r²SCAN predicts that LaYO2Se (P21/m) (at 600 K) has a frequency ω at which the normalized cumulative κL of 100 nm grains reaches 50% of 73 cm⁻¹ and a frequency ω at which the normalized cumulative κL of 100 nm grains reaches 90% of 377 cm⁻¹.
r²SCAN gives SrO (P63/mmc) (at 600 K) a frequency ω at which the normalized cumulative κL of 100 nm grains reaches 50% of 86 cm⁻¹ and a frequency ω at which the normalized cumulative κL of 100 nm grains reaches 90% of 188 cm⁻¹.
r²SCAN+U gives NiV(PO4)2 (P2_1/m, no. 11) (at T = 600 K) a frequency ω at which the normalized cumulative κL of 100 nm grains reaches 50% of 89 cm⁻¹ and a frequency ω at which the normalized cumulative κL of 100 nm grains reaches 90% of 214 cm⁻¹.
r²SCAN+U predicts that CeCr(BO3)2 (R-3, no. 148) (at T = 600 K) has a frequency ω at which the normalized cumulative κL of 100 nm grains reaches 50% of 81 cm⁻¹ and a frequency ω at which the normalized cumulative κL of 100 nm grains reaches 90% of 320 cm⁻¹.
r²SCAN gives Y4N2Te2S (C2/m, no. 12) (at T = 600 K) a frequency ω at which the normalized cumulative κL of 100 nm grains reaches 50% of 69 cm⁻¹ and a frequency ω at which the normalized cumulative κL of 100 nm grains reaches 90% of 219 cm⁻¹.
r²SCAN predicts that Ba2CaB6O12 (R-3c, no. 167) (at T = 300 K) has a frequency ω at which the normalized cumulative κL of 100 nm grains reaches 50% of 50 cm⁻¹ and a frequency ω at which the normalized cumulative κL of 100 nm grains reaches 90% of 129 cm⁻¹.
r²SCAN predicts that Ba3Sr9Al4O16F4 (P422, no. 89) (at T = 600 K) has a frequency ω at which the normalized cumulative κL of 100 nm grains reaches 50% of 76 cm⁻¹ and a frequency ω at which the normalized cumulative κL of 100 nm grains reaches 90% of 411 cm⁻¹.
r²SCAN+U gives TaVO4 (C2/m, no. 12) (at T = 600 K) a frequency ω at which the normalized cumulative κL of 100 nm grains reaches 50% of 90 cm⁻¹ and a frequency ω at which the normalized cumulative κL of 100 nm grains reaches 90% of 329 cm⁻¹.
r²SCAN predicts that CsGa3(SeO3)2F6 (P6_3mc, no. 186) (at T = 300 K) has a frequency ω at which the normalized cumulative κL of 100 nm grains reaches 50% of 47 cm⁻¹ and a frequency ω at which the normalized cumulative κL of 100 nm grains reaches 90% of 275 cm⁻¹.
r²SCAN+rVV10 gives Cs3Ho2Br9 (R-3c) (at 300 K) a frequency ω at which the normalized cumulative κL of 100 nm grains reaches 50% of 24 cm⁻¹ and a frequency ω at which the normalized cumulative κL of 100 nm grains reaches 90% of 145 cm⁻¹.
r²SCAN+U predicts that LaCo3O6 (C2/m, no. 12) (at T = 600 K) has a frequency ω at which the normalized cumulative κL of 100 nm grains reaches 50% of 222 cm⁻¹ and a frequency ω at which the normalized cumulative κL of 100 nm grains reaches 90% of 364 cm⁻¹.
r²SCAN predicts that Lu2GeO5 (C2/c, no. 15) (at T = 600 K) has a frequency ω at which the normalized cumulative κL of 100 nm grains reaches 50% of 50 cm⁻¹ and a frequency ω at which the normalized cumulative κL of 100 nm grains reaches 90% of 311 cm⁻¹.
r²SCAN gives BaHf(PO4)2 (P-3, no. 147) (at T = 300 K) a frequency ω at which the normalized cumulative κL of 100 nm grains reaches 50% of 72 cm⁻¹ and a frequency ω at which the normalized cumulative κL of 100 nm grains reaches 90% of 320 cm⁻¹.
r²SCAN+U gives LaCo3Cr4O12 (Im-3, no. 204) (at T = 600 K) a frequency ω at which the normalized cumulative κL of 100 nm grains reaches 50% of 99 cm⁻¹ and a frequency ω at which the normalized cumulative κL of 100 nm grains reaches 90% of 296 cm⁻¹.
r²SCAN gives CaPd(BO3)2 (R-3, no. 148) (at T = 300 K) a frequency ω at which the normalized cumulative κL of 100 nm grains reaches 50% of 114 cm⁻¹ and a frequency ω at which the normalized cumulative κL of 100 nm grains reaches 90% of 235 cm⁻¹.
r²SCAN gives HgGa4P4Se (R3m, no. 160) (at T = 300 K) a frequency ω at which the normalized cumulative κL of 100 nm grains reaches 50% of 94 cm⁻¹ and a frequency ω at which the normalized cumulative κL of 100 nm grains reaches 90% of 165 cm⁻¹.
r²SCAN gives MgCo2S4 (Fd-3m, no. 227) (at T = 600 K) a frequency ω at which the normalized cumulative κL of 100 nm grains reaches 50% of 92 cm⁻¹ and a frequency ω at which the normalized cumulative κL of 100 nm grains reaches 90% of 251 cm⁻¹.
r²SCAN+U gives AlCrO3 (R-3, no. 148) (at T = 600 K) a frequency ω at which the normalized cumulative κL of 100 nm grains reaches 50% of 168 cm⁻¹ and a frequency ω at which the normalized cumulative κL of 100 nm grains reaches 90% of 391 cm⁻¹.
r²SCAN+rVV10 gives La3CuSnSe7 (P6_3, no. 173) (at T = 300 K) a frequency ω at which the normalized cumulative κL of 100 nm grains reaches 50% of 33 cm⁻¹ and a frequency ω at which the normalized cumulative κL of 100 nm grains reaches 90% of 93 cm⁻¹.
r²SCAN gives Gd(SO4)(OH) (P2_1/c, no. 14) (at T = 300 K) a frequency ω at which the normalized cumulative κL of 100 nm grains reaches 50% of 60 cm⁻¹ and a frequency ω at which the normalized cumulative κL of 100 nm grains reaches 90% of 181 cm⁻¹.
r²SCAN+U gives Ag2CuFeO4 (P2/m) (at 600 K) a frequency ω at which the normalized cumulative κL of 100 nm grains reaches 50% of 115 cm⁻¹ and a frequency ω at which the normalized cumulative κL of 100 nm grains reaches 90% of 249 cm⁻¹.
r²SCAN gives Sr2ZnMnO2S2 (P3m1, no. 156) (at T = 300 K) a frequency ω at which the normalized cumulative κL of 100 nm grains reaches 50% of 79 cm⁻¹ and a frequency ω at which the normalized cumulative κL of 100 nm grains reaches 90% of 168 cm⁻¹.
r²SCAN predicts that Zr2Ni2AlBi (I-42d, no. 122) (at T = 600 K) has a frequency ω at which the normalized cumulative κL of 100 nm grains reaches 50% of 69 cm⁻¹ and a frequency ω at which the normalized cumulative κL of 100 nm grains reaches 90% of 140 cm⁻¹.
r²SCAN+rVV10 predicts that YO(NO3) (Pcca, no. 54) (at T = 300 K) has a frequency ω at which the normalized cumulative κL of 100 nm grains reaches 50% of 107 cm⁻¹ and a frequency ω at which the normalized cumulative κL of 100 nm grains reaches 90% of 477 cm⁻¹.